According to PET-OMat-S (machine-learned potential), Al<sub>3</sub>TiNiCoRh<sub>2</sub> (Amm2, #38) (remark: doubtful: the cell and its end members may not have kept one structure) has an energy of mixing from Rh2CoNiAl4 and Rh2CoNiTi4 in the P4/mmm structure of -24.68 meV/atom.